Computed values

Ca2O8Sn3 (space group C2/m, no. 12), uniaxial strain ∥ [010]: +1% by rigid-ion Morse (force field) -> ΔE vs. the undeformed cell 0.809 meV per atom, uniaxial stress (+ tensile, − compressive) 1.860 GPa